Simulation summary

Q: What does r²SCAN with HSE06 band edges give for Al incorporated on the Zr sublattice in ZrF4 (zirconium(IV) fluoride) (P21/c) (remark: further charges may be stable)?
A: The zero-phonon line energy E_ZPL for capture of an electron by the defect with charge 0 is 5.43 eV, the relaxation energy E_rel (electron capture, initial charge 0) is 2.83 eV, the avg. phonon energy (e⁻ capture at q = 0) is 55 meV, the Huang–Rhys factor (lower bound) for electron capture in the 0 charge state is 51.7, the classical barrier for nonradiative electron capture in the 0 charge state is 0.60 eV and the emission peak energy for radiative electron capture in charge state 0 is 2.60 eV.

Q: What does r²SCAN+rVV10 give for the (11-20) surface of CdAlAsSe (R3m) (top layer CdAlAsSe, then CdAlAsSe, from the bulk band edges)?
A: The electron affinity χ is 4.1 eV.